DFT results

compound; symmetry; case; method; remark; result
Si2 Ta1; P6_222; freestanding (0001) thin film (t = 0.44 nm), 2 atomic layers; PBEsol + non-self-consistent spin-orbit coupling on rescaled r2SCAN geometries; -; density of states at the Fermi level 0.551 states/(eV atom)
amorphous SiO2 terminated with free OH groups at 1.4 per nm²; -; etch step (*O)3Si(OH) + HF(g) + HF(g) → (*O)2SiF(OH) + *OH + HF(g) (HF breaking the Si-O back bond, with a second HF as the proton's relay), at the Si that starts bonded to O at 1.62, O at 1.64, O at 1.64 and O at 1.66 Å, whose 1.66 Å bond breaks, 1.45 nm² cell; transition-state theory on rev-vdW-DF2//r2SCAN+rVV10; "r2SCAN+rVV10 missed its lab check on barriers; a higher saddle may lie on the way; one patch of a glass that a learned potential made; one site of one small amorphous model; other bonds change too; the surface is metastable, as it has a lower form"; "log10 of the rate constant of crossing the barrier in s⁻¹ (from the adsorbed state, 25 °C) -9.7; log10 of the rate constant of crossing the barrier in s⁻¹ (from the adsorbed state, 250 °C) -0.6; log10 of the rate constant of crossing the barrier in s⁻¹ (from the adsorbed state, 600 °C) 4.2"
aqueous [Hf(C6H4O2)(OH)2(H2O)2]; -; "distorted octahedral, singlet, ligand bound by 2 phenolic O; ligand, in any protonation state: catecholate"; ωB97M-V/SMD//B3LYP-D4 with no outer waters; -; "lowest Wiberg bond order from Hf to the ligand's phenolic O 0.57; highest Wiberg bond order from Hf to the ligand's phenolic O 0.65; lowest Wiberg bond order from Hf to hydroxide 0.85; highest Wiberg bond order from Hf to hydroxide 0.86; lowest Wiberg bond order from Hf to water 0.31; highest Wiberg bond order from Hf to water 0.34"
SnO2 (P42/mnm) with Bi on 2.08% of the Sn sites (5.7×10²⁰ cm⁻³); -; periodic array of neutral dopants, at the undoped r2SCAN lattice, no spin-orbit coupling; r2SCAN; "not checked against measurements; its carriers are neither clearly free nor bound; the conduction band edge is ill-defined"; "shift on doping of the lowest level into which the conduction band edge splits (majority spin) -0.647 eV; spectral weight of the lowest level into which the conduction band edge splits (majority spin) 48 %; shift on doping of the second-lowest level into which the conduction band edge splits (majority spin) 0.454 eV; spectral weight of the second-lowest level into which the conduction band edge splits (majority spin) 51 %"
Li1 S2 Sn1; R-3m; r2SCAN structure; LAK + Boltzmann transport with a constant relaxation time; "the same calculation in r2SCAN missed its lab check on Hall coefficients for a constant mean free path; the lattice has imaginary phonons at 295 K in one or more functionals; the mean Hall coefficient's sign depends on the scattering that is assumed"; "ordinary weak-field Hall coefficient at 295 K (negative if electron-like) (field along a) 1.21 ×10⁻¹⁰ m³/C; ordinary weak-field Hall coefficient at 295 K (negative if electron-like) (field along c) -3.25 ×10⁻¹⁰ m³/C; ordinary weak-field Hall coefficient at 295 K (negative if electron-like) (averaged over directions) -0.276 ×10⁻¹⁰ m³/C"
Ruddlesden-Popper Sr4Ti3O10; -; (001) film at -1% biaxial strain, space group Cmce, the ideal Ruddlesden-Popper cell's axes a ≤ b; PBEsol on r2SCAN+rVV10 geometries; not checked against measurements; "mean Born effective charge of O along a -3.16 e; mean Born effective charge of O along b -3.16 e; mean Born effective charge of O along c -2.88 e"
TiCl4 adsorbed on the clean m-HfO2(001) surface; -; coverage 0.95 per nm², reacted: split into TiCl3 (on Hf and O) and Cl (on Hf), 1 Ti-Cl bond opened; ωB97M-V//r2SCAN+rVV10; "not checked against measurements; the surface is metastable, as it has a lower form; other products may be lower"; reactive adsorption energy from the gas (negative if exothermic) -4.41 eV
*AlCl2F → *AlCl2 + *F on the Al/Co-terminated CoAl(110) facet; -; -; r2SCAN+rVV10//rev-vdW-DF2; "this method puts whole depositions too far uphill; the slab's lower magnetic state isn't used"; reaction energy (each species adsorbed separately) 0.52 eV
*RhI2 → *RhI + *I on the Al/Rh-terminated RhAl(110) facet; -; -; harmonic transition-state theory on RPBE//rev-vdW-DF2; -; "log10 of the forward rate constant in s⁻¹ (200 °C) 6.8; log10 of the forward rate constant in s⁻¹ (300 °C) 7.8; log10 of the forward rate constant in s⁻¹ (400 °C) 8.5; log10 of the backward rate constant in s⁻¹ (300 °C, per site at unit coverages) 9.3"
low-density amorphous InGaZnO4 (5.53 g/cm³); -; "Ga atom (neighbours O at 1.82, 1.86, 1.90 and 1.91 Å; nearest metal In at 3.03 Å), defect-free, quenched sample 4"; r2SCAN; "not checked against measurements; a learned potential made the glass"; initial-state Ga 1s binding-energy shift (relative to its element's mean in the defect-free film) 0.22 eV
one As dopant at a first-layer Ir lattice site of the Ir(111) slab; -; As relaxes off the site; RPBE on rescaled rev-vdW-DF2 geometries; the same calculation in rev-vdW-DF2 missed its lab check on pure metals; "substitution energy (As taken from gaseous AsH3 minus 3/2 H2, Ir returned to solid Ir) -0.56 eV; segregation energy (from the like site 4.4 Å deep, negative if this site is favored) -1.75 eV"
surface reaction CH2CHCCH2O* + O* ⟶ CHCHCCH2O* + OH* on the Ru(10-11) slab; -; -; rev-vdW-DF2; not checked against measurements; reaction energy (each species adsorbed separately) 0.35 eV